## CoSi2 (space group Cmce)
r2SCAN results
formation energy: -0.34 eV/atom
measured: CoSi2 (Fm-3m): formation enthalpy -102.9 kJ/mol